In4PtPdZr2 (P4/mmm)
functional: PET-OMat-S (machine-learned potential)
excess enthalpy over a mechanical mixture of P4/mmm ZrPdIn2 and P4/mmm ZrPtIn2: -7.687 meV per atom